Computed values

Formula & Symmetry & Case & Method & Remark & Highest phonon wavenumber at q = 0 (without LO–TO splitting) [cm-1] \\
\hline
Ba2Cl2PTl & No. 187 & uniaxial [1-100] strain of -2.25% & LDA & without LO-TO splitting & 255 \\